Computed values

## PdSeS in Pca21
DFT (LDA) results
remark: doubtful: it includes the strain energy of another functional's geometry
E_form: -0.3 eV/atom